GaRb4I5 (I4, No. 79), (100) face, 22.5 Å thin film by WC (remark: doubtful: it includes the strain energy of another functional's geometry) → surface energy per unit area 0.1 J m-2
USeTe (Pnma), (110) surface, 5.5 Å film by PET-OMat-S (machine-learned potential) → surface energy per unit area 0.5 J m-2
AlMo2Ti (F-43m, No. 216), (110) face, 6.6 Å thin film by r2SCAN → surface energy per unit area 2.3 J m-2
AuPdV (I4mm, No. 107), (110) face, 3.9 Å thin film by PBEsol+SOC → surface energy per unit area 1.9 J m-2
Cd3Se2Te (Imm2, No. 44), (010) face, 6.6 Å thin film by PET-OMat-S (machine-learned potential) → surface energy per unit area 0.3 J m-2
PtRhMnMg (F-43m, No. 216), (110) face, 4.3 Å thin film by r2SCAN (remark: doubtful: it includes the strain energy of another functional's geometry) → surface energy per unit area 1.7 J m-2
Ir8Mg (I4/mmm, No. 139), (110) face, 11.5 Å thin film by PBEsol → surface energy per unit area 3.2 J m-2
K2NiF4-type potassium tetrafluorocobaltate(II) (I4/mmm, No. 139), (001) face, 19.6 Å thin film by r2SCAN → surface energy per unit area 0.2 J m-2
Ni4PtCo2 (Imm2, No. 44), (100) face, 3.8 Å thin film by WC (remark: doubtful: it includes the strain energy of another functional's geometry) → surface energy per unit area 2.9 J m-2
Pd5V (Cmmm, No. 65), (100) face, 7.7 Å thin film by PBEsol → surface energy per unit area 2.1 J m-2
PtSiS (Pca2_1, No. 29), (100) face, 8.6 Å thin film by PET-OMAD-S (machine-learned potential) → surface energy per unit area 1.3 J m-2
nickel nitride (P6_322, No. 182), (11-20) face, 4.5 Å thin film by GAM (remark: doubtful: it includes the strain energy of another functional's geometry) → surface energy per unit area 1.6 J m-2